First-principles data

r²SCAN run on Ti3MoNi2 (P4/mmm), (110) surface, 6.6 Å film finished: average nearest-neighbour interatomic distance = 2.528 Å, film thickness measured between the outermost atomic centers = 4.406 Å, minimum atomic pair distance r_min = 2.397 Å
GGA-PBEsol run on Fe2AgS3, (001) film, ~11 Å thick, outermost S replaced by Te (remark: doubtful) finished: average nearest-neighbour interatomic distance = 2.207 Å, thickness excluding van der Waals radii = 10.18 Å, substituent–host nearest-neighbor distance in the film = 2.497 Å
HSE run on Cs2SbOF5 (100) surface (I4mm), t_film = 9.5 Å finished: average nearest-neighbour interatomic distance = 2.190 Å, film thickness measured between the outermost atomic centers = 8.882 Å, minimum atomic pair distance r_min = 1.829 Å
r²SCAN run on Al8Si (I4/mmm), (101) surface, 3.6 Å film finished: average nearest-neighbour interatomic distance = 2.755 Å, film thickness measured between the outermost atomic centers = 2.546 Å, minimum atomic pair distance r_min = 2.726 Å
rVV10 run on InSb3S6 (P21/m), sheet, 1 layer finished: average nearest-neighbour interatomic distance = 2.534 Å, thickness excluding van der Waals radii = 10.02 Å, unit-cell parameter a = 3.841 Å, lattice parameter b = 12.43 Å
r²SCAN run on Rb2PdSe2 (100) surface (Immm), t_film = 7.6 Å finished: average nearest-neighbour interatomic distance = 2.785 Å, film thickness measured between the outermost atomic centers = 6.484 Å, minimum atomic pair distance r_min = 2.356 Å
r²SCAN run on Hf3Se4 (110) surface (C2/m), t_film = 13.7 Å finished: average nearest-neighbour interatomic distance = 2.623 Å, film thickness measured between the outermost atomic centers = 13.18 Å, minimum atomic pair distance r_min = 2.536 Å
HSE run on Ga5PAs3Sb (Cm), (010) surface, 6.0 Å film finished: average nearest-neighbour interatomic distance = 2.430 Å, film thickness measured between the outermost atomic centers = 4.848 Å, minimum atomic pair distance r_min = 2.330 Å